Computed values

Formula; Space group; System; Functional; Remark; log10 of the vacancy-to-host-atom ratio at which half of the oxygen is trapped at 100 °C; log10 of the vacancy-to-host-atom ratio at which half of the oxygen is trapped at 400 °C; log10 of the vacancy-to-host-atom ratio at which half of the oxygen is trapped at 800 °C
cubic ScAl; No. 221; one O atom captured by the Al monovacancy; r2SCAN+rVV10 on rescaled r2SCAN geometries; not checked against measurements; -8.9; -5.1; -3.4
Ni2Si; Pnma; O trapped at a vacancy of Ni, the lowest of the inequivalent Ni sites; r2SCAN+rVV10 on rescaled r2SCAN geometries; "not checked against measurements; includes the vacancy's move to another kind of site"; -15.6; -9.0; -5.9
cubic RuAl; No. 221; one O atom captured by the Al monovacancy; r2SCAN+rVV10 on rescaled r2SCAN geometries; "not checked against measurements; the lone vacancy reconstructs, with one Ru atom moved from its own site to a site of Al"; -12.1; -7.0; -4.6
cubic CoAl; No. 221; one O atom captured by the Co monovacancy; r2SCAN+rVV10 on rescaled r2SCAN geometries; "not checked against measurements; run without spin, though r2SCAN would give the crystal moments"; -29.6; -16.5; -10.4
TaN; P-6m2; O trapped at a vacancy of N; DFT (r2SCAN); not checked against measurements; -81.3; -45.4; -28.7
cubic Mo₃Si; No. 223; one O atom captured by the Mo monovacancy; RPBE on rescaled r2SCAN geometries; not checked against measurements; -28.3; -16.0; -10.3
cubic TaC; No. 225; one O atom captured by the Ta monovacancy; RPBE on rescaled r2SCAN geometries; not checked against measurements; -42.7; -24.3; -15.8
cubic Ni; No. 225; O bound to a monovacancy, ferromagnetic; RPBE; not checked against measurements; -17.6; -10.3; -6.9
cubic RhAl; No. 221; one O atom captured by the Rh monovacancy; PBEsol on rescaled r2SCAN geometries; not checked against measurements; -34.2; -19.2; -12.3
cubic PtAl₂; No. 225; one O atom captured by the Al monovacancy; DFT (r2SCAN); "not checked against measurements; a lower, broken-up form of the interstitial isn't counted"; -12.6; -7.1; -4.5
tetragonal TiAl₃; No. 139; one O atom captured by the Al monovacancy, the lowest of the inequivalent Al sites; DFT (r2SCAN); not checked against measurements; -19.0; -10.8; -7.0
cubic V; No. 229; O bound to a monovacancy; PBEsol on rescaled r2SCAN geometries; "not checked against measurements; run without spin, though r2SCAN would give the crystal moments"; -6.7; -3.8; -2.5
cubic CoSi; No. 198; one O atom captured by the Si monovacancy; r2SCAN+rVV10 on rescaled r2SCAN geometries; not checked against measurements; -29.8; -16.8; -10.8
cubic Rh; No. 225; O bound to a monovacancy; DFT (r2SCAN); not checked against measurements; -22.0; -12.6; -8.3
tetragonal TiAlN₂; No. 141; one O atom captured by the N monovacancy; PBEsol on rescaled r2SCAN geometries; not checked against measurements; -81.9; -45.4; -28.6
tetragonal TiAl; No. 123; one O atom captured by the Al monovacancy; RPBE on rescaled r2SCAN geometries; "not checked against measurements; run without spin, though r2SCAN would give the crystal moments"; -19.9; -11.4; -7.6
cubic Pt; No. 225; O bound to a monovacancy; DFT (r2SCAN); "not checked against measurements; run without spin, though r2SCAN would give the crystal moments"; -14.1; -8.2; -5.4
orthorhombic TiSi₂; No. 63; one O atom captured by the Ti monovacancy; PBEsol on rescaled r2SCAN geometries; not checked against measurements; -15.0; -8.7; -5.8
orthorhombic RhSi; No. 62; one O atom captured by the Si monovacancy; r2SCAN+rVV10 on rescaled r2SCAN geometries; not checked against measurements; -25.3; -14.2; -9.1
trigonal Ni₂Al₃; No. 164; one O atom captured by the Al monovacancy, the lowest of the inequivalent Al sites; RPBE on rescaled r2SCAN geometries; "not checked against measurements; includes the vacancy's move to another kind of site"; -9.5; -5.4; -3.5
cubic Pd; No. 225; O bound to a monovacancy; RPBE on rescaled r2SCAN geometries; "not checked against measurements; run without spin, though r2SCAN would give the crystal moments"; -11.3; -6.7; -4.5
cubic Ta; No. 229; O bound to a monovacancy; DFT (r2SCAN); not checked against measurements; -12.1; -6.8; -4.4